Calculated properties

PuSnBr6 [C2/m] | r2SCAN+rVV10 shifted to the HSE06 gap | principal refractive index at 589 nm (axis inclined 5° to c) 2.11 | n (E ∥ b, λ = 589 nm) 2.18 | refractive index at 589 nm nearly parallel to a* 2.21